DFT results

Ir (iridium) (Fm-3m, no. 225) (fully relaxed (110)[001] shear deformation) was studied in r2SCAN meta-GGA (remark: past the first instability in r2SCAN), where its lowest phonon frequency on a small supercell's q-grid at shear strain γ = 14% (zone-center acoustic modes omitted, negative for an unstable mode) equals -1.66 THz and its lowest phonon frequency on a small supercell's q-grid at shear strain γ = 21% (zone-center acoustic modes omitted, negative for an unstable mode) equals -3.83 THz.

Mo (molybdenum) (Im-3m, no. 229) (strained along the (110) plane normal, no lateral cell relaxation) was studied in r2SCAN meta-GGA (remark: past the first instability in r2SCAN), where its frequency of the softest non-translational phonon mode in a small supercell under 21% tensile strain (negative values denote imaginary modes) equals -0.36 THz and its frequency of the softest non-translational phonon mode in a small supercell under 24% tensile strain (negative values denote imaginary modes) equals -2.02 THz.

BN (boron nitride) (F-43m, no. 216) (fully relaxed (111)[-1-12] shear deformation) was studied in r2SCAN meta-GGA, where its lowest phonon frequency on a small supercell's q-grid at shear strain γ = 23.2% (zone-center acoustic modes omitted, negative for an unstable mode) equals 13.58 THz.

LiNbO3 (LN) (R3c, no. 161) (LiNbO3 prototype, uniaxial deformation normal to the (0001) plane, zero transverse strain) was studied in r2SCAN meta-GGA, where its frequency of the softest non-translational phonon mode in a small supercell under 9% tensile strain (negative values denote imaginary modes) equals 3.05 THz.

Within r2SCAN meta-GGA, TiN (titanium mononitride) (Fm-3m, no. 225) (under uniaxial tension along [100], all other stress components relaxed) is found to have a frequency of the softest non-translational phonon mode in a small supercell under 7.5% tensile strain (negative values denote imaginary modes) of 0.46 THz.

La2O3 (lanthanum(III) oxide) (P-3m1, no. 164) (A-type structure, in shear on (11-20) along [0001], other stresses relaxed) was studied in r2SCAN meta-GGA (remark: the indices depend on the axes' setting, which may be turned 180° about c from the usual one), where its lowest phonon frequency on a small supercell's q-grid at shear strain γ = 28% (zone-center acoustic modes omitted, negative for an unstable mode) equals 1.74 THz.

Within r2SCAN meta-GGA, SiO2 (silicon dioxide) (P3_121, no. 152) (low-quartz structure, shear plane (0001), shear direction [-12-10], all other stresses zero) (remark: the indices depend on the axes' setting, which may be turned 180° about c from the usual one; past the first instability in r2SCAN) is found to have a lowest q = 0 optic-mode frequency at shear strain γ = 14% (negative for an unstable mode) of 1.95 THz.

WSi2 (I4/mmm) (C11b structure, under a constant hydrostatic pressure of 8 GPa, in tension along [001], other stresses relaxed, stress and strain counted from the hydrostatic state) was studied in r2SCAN meta-GGA (remark: past the first instability in r2SCAN), where its frequency of the softest non-translational phonon mode in a small supercell under 10% tensile strain (negative values denote imaginary modes) equals -0.99 THz and its frequency of the softest non-translational phonon mode in a small supercell under 15% tensile strain (negative values denote imaginary modes) equals -3.50 THz.

C (carbon) (Fd-3m, no. 227) ((111)[11-2] shear with a fixed superimposed hydrostatic pressure of 4 GPa, other stresses relaxed to their hydrostatic values, stress and strain in excess of the hydrostatic preload) was studied in r2SCAN meta-GGA, where its lowest phonon frequency on a small supercell's q-grid at shear strain γ = 28% (zone-center acoustic modes omitted, negative for an unstable mode) equals 16.24 THz.

TaN (tantalum mononitride) (P-6m2, no. 187) (WC prototype, uniaxial deformation normal to the (0001) plane, zero transverse strain) was studied in r2SCAN meta-GGA, where its frequency of the softest non-translational phonon mode in a small supercell under 12% tensile strain (negative values denote imaginary modes) equals 2.40 THz.

Within r2SCAN meta-GGA, CaF2 (calcium difluoride) (Fm-3m, no. 225) (C1 (fluorite) structure, fully relaxed tensile deformation in the [111] direction) (remark: past the first instability in r2SCAN) is found to have a frequency of the softest non-translational phonon mode in a small supercell under 12.5% tensile strain (negative values denote imaginary modes) of -1.58 THz.

AlAs (aluminium arsenide) (F-43m, no. 216) (under uniaxial tension along [100], all other stress components relaxed) was studied in r2SCAN meta-GGA, where its frequency of the softest non-translational phonon mode in a small supercell under 30% tensile strain (negative values denote imaginary modes) equals 1.87 THz.

GaN (gallium(III) nitride) (P6_3mc, no. 186) (B4 structure, compression ∥ [10-10], uniaxial stress state) was studied in r2SCAN meta-GGA, where its lowest normal-mode frequency of a small supercell at 16% compression strain (center-of-mass translations omitted, negative for an unstable mode) equals 2.61 THz.

Ru (ruthenium metal) (P6_3/mmc, no. 194) (fully relaxed (10-10)[-12-10] shear deformation) was studied in r2SCAN meta-GGA (remark: past the first instability in r2SCAN), where its lowest phonon frequency on a small supercell's q-grid at shear strain γ = 14% (zone-center acoustic modes omitted, negative for an unstable mode) equals -2.52 THz and its lowest phonon frequency on a small supercell's q-grid at shear strain γ = 17.5% (zone-center acoustic modes omitted, negative for an unstable mode) equals -3.93 THz.

LiTaO3 (R3c) (LiNbO3-type structure, in biaxial tension in (10-10), equal strains in the plane, free along its normal) was studied in r2SCAN meta-GGA, where its min. phonon freq. (4% biaxial strain, small-supercell q-points, excl. Γ acoustic modes, imaginary if < 0) equals 2.27 THz.

IrO2 (P42/mnm) (rutile-type structure, in tension along [100], other stresses relaxed) was studied in r2SCAN meta-GGA (remark: run without spin, though a magnetic state lies lower at the highest stress), where its frequency of the softest non-translational phonon mode in a small supercell under 30% tensile strain (negative values denote imaginary modes) equals 1.59 THz.

Within r2SCAN meta-GGA, Al (aluminium) (Fm-3m, no. 225) (fully relaxed (110)[1-10] shear deformation) is found to have a lowest phonon frequency on a small supercell's q-grid at shear strain γ = 14% (zone-center acoustic modes omitted, negative for an unstable mode) of 2.79 THz and a lowest phonon frequency on a small supercell's q-grid at shear strain γ = 17.5% (zone-center acoustic modes omitted, negative for an unstable mode) of 1.73 THz.

Within r2SCAN meta-GGA, MoSi2 (I4/mmm) (C11b structure, under a constant hydrostatic tension of 2 GPa, in tension along [001], other stresses relaxed, stress and strain counted from the hydrostatic state) is found to have a frequency of the softest non-translational phonon mode in a small supercell under 5% tensile strain (negative values denote imaginary modes) of 4.60 THz and a frequency of the softest non-translational phonon mode in a small supercell under 7.5% tensile strain (negative values denote imaginary modes) of 3.07 THz.

HfO2 (hafnium dioxide) (P2_1/c, no. 14) (monoclinic baddeleyite, a < b < c, β = 100°, under (010) biaxial tension with equal in-plane strains and zero out-of-plane normal stress) was studied in r2SCAN meta-GGA (remark: past the first instability in r2SCAN), where its min. phonon freq. (5% biaxial strain, small-supercell q-points, excl. Γ acoustic modes, imaginary if < 0) equals 2.17 THz and its min. phonon freq. (6% biaxial strain, small-supercell q-points, excl. Γ acoustic modes, imaginary if < 0) equals 1.85 THz.

Within r2SCAN meta-GGA, InP (indium(III) phosphide) (F-43m, no. 216) (strained along the (100) plane normal, no lateral cell relaxation) is found to have a frequency of the softest non-translational phonon mode in a small supercell under 33% tensile strain (negative values denote imaginary modes) of 0.44 THz.

Si (elemental silicon) (Fd-3m, no. 227) (strained along the (100) plane normal, no lateral cell relaxation) was studied in r2SCAN meta-GGA, where its frequency of the softest non-translational phonon mode in a small supercell under 27% tensile strain (negative values denote imaginary modes) equals 3.69 THz.

Ge (Fd-3m) (under a constant hydrostatic pressure of 8 GPa, in shear on (111) along [11-2], other stresses relaxed, stress and strain counted from the hydrostatic state) was studied in r2SCAN meta-GGA, where its lowest phonon frequency on a small supercell's q-grid at shear strain γ = 21% (zone-center acoustic modes omitted, negative for an unstable mode) equals 1.83 THz.

Ta (tantalum metal) (Im-3m, no. 229) (pulled along [111] under a steady isostatic pressure of 4 GPa, otherwise free to deform, stress and strain zeroed after pressurization) was studied in r2SCAN meta-GGA (remark: the structure may change to another form before the highest stress; past the first instability in r2SCAN), where its frequency of the softest non-translational phonon mode in a small supercell under 22.5% tensile strain (negative values denote imaginary modes) equals -1.10 THz, its frequency of the softest non-translational phonon mode in a small supercell under 25% tensile strain (negative values denote imaginary modes) equals -1.49 THz, its frequency of the softest non-translational phonon mode in a small supercell under 27.5% tensile strain (negative values denote imaginary modes) equals -1.66 THz and its frequency of the softest non-translational phonon mode in a small supercell under 32.5% tensile strain (negative values denote imaginary modes) equals -1.76 THz.

Within r2SCAN meta-GGA, W (Im-3m) (in tension along [110], other stresses relaxed) is found to have a frequency of the softest non-translational phonon mode in a small supercell under 15% tensile strain (negative values denote imaginary modes) of 2.23 THz and a frequency of the softest non-translational phonon mode in a small supercell under 20% tensile strain (negative values denote imaginary modes) of 1.02 THz.

Ga2O3 (gallia) (C2/m, no. 12) (beta gallium oxide type, a longest, b shortest, beta = 104 deg, stretched along [010] with all other strains free to relax) was studied in r2SCAN meta-GGA (remark: past the first instability in r2SCAN), where its frequency of the softest non-translational phonon mode in a small supercell under 10% tensile strain (negative values denote imaginary modes) equals 1.66 THz and its frequency of the softest non-translational phonon mode in a small supercell under 15% tensile strain (negative values denote imaginary modes) equals -2.27 THz.

Within r2SCAN meta-GGA, RuAl (ruthenium monoaluminide) (Pm-3m, no. 221) (pulled along [111] under a steady isostatic pressure of 4 GPa, otherwise free to deform, stress and strain zeroed after pressurization) (remark: run without spin, though a magnetic state lies lower at the highest stress) is found to have a frequency of the softest non-translational phonon mode in a small supercell under 10% tensile strain (negative values denote imaginary modes) of 2.68 THz and a frequency of the softest non-translational phonon mode in a small supercell under 12.5% tensile strain (negative values denote imaginary modes) of 1.77 THz.

Rh (metallic rhodium) (Fm-3m, no. 225) (uniaxial tension along [100] superimposed on a constant hydrostatic tensile stress of 2 GPa, other stress components relaxed, stress and strain relative to the hydrostatic state) was studied in r2SCAN meta-GGA (remark: run without spin, though a magnetic state lies lower at the highest stress), where its frequency of the softest non-translational phonon mode in a small supercell under 10% tensile strain (negative values denote imaginary modes) equals 1.17 THz.

Within r2SCAN meta-GGA, AlN (P63mc) (wurtzite structure, in tension along [10-11], other stresses relaxed) is found to have a frequency of the softest non-translational phonon mode in a small supercell under 17.5% tensile strain (negative values denote imaginary modes) of 3.35 THz.

Within r2SCAN meta-GGA, MgO (magnesia) (Fm-3m, no. 225) (fully relaxed (110)[1-10] shear deformation) is found to have a lowest phonon frequency on a small supercell's q-grid at shear strain γ = 14% (zone-center acoustic modes omitted, negative for an unstable mode) of 1.24 THz.

CoSi2 (cobalt disilicide) (Fm-3m, no. 225) (fluorite phase, relaxed tensile test along [100], constant confining pressure of 4 GPa, σ and ε referenced to the hydrostatically compressed crystal) was studied in r2SCAN meta-GGA (remark: run without spin, though a magnetic state lies lower at the highest stress), where its frequency of the softest non-translational phonon mode in a small supercell under 12.5% tensile strain (negative values denote imaginary modes) equals 0.82 THz.

Within r2SCAN meta-GGA, Au (gold) (Fm-3m, no. 225) (fully relaxed (111)[-1-12] shear deformation) (remark: past the first instability in r2SCAN) is found to have a lowest phonon frequency on a small supercell's q-grid at shear strain γ = 10.5% (zone-center acoustic modes omitted, negative for an unstable mode) of 0.94 THz and a lowest phonon frequency on a small supercell's q-grid at shear strain γ = 12.2% (zone-center acoustic modes omitted, negative for an unstable mode) of 0.80 THz.

ZnO (P63mc) (wurtzite structure, in shear on (11-20) along [0001], other stresses relaxed) was studied in r2SCAN meta-GGA (remark: past the first instability in r2SCAN), where its lowest phonon frequency on a small supercell's q-grid at shear strain γ = 28% (zone-center acoustic modes omitted, negative for an unstable mode) equals 1.48 THz.